| Compound | Case | Method | Remark | r(Sr_attacked–O_leaving) [angstrom] | d(Sr–H) between the attacked atom and the attacking atom from the molecule [angstrom] | Internuclear distance r between the attacking and transferred H atoms of the molecule [angstrom] | d(O_leaving–H_transferred) [angstrom] |
|---|---|---|---|---|---|---|---|
| amorphous SrTiO3 | reaction Sr-O + H2 → Sr-H + H-O of one molecule with one Sr-O bond, at one 2.54 Å bond picked for a low transition state, with the attacked Sr bonded to 7 O, and the leaving O to 1 Ti and 3 Sr at angles of 100°, 104° and 146° to the bond, with the molecule beside it, before it reacts | r2SCAN+rVV10 | a learned potential made the glass; other bonds change too | 2.53 | 3.95 | 0.76 | 2.11 |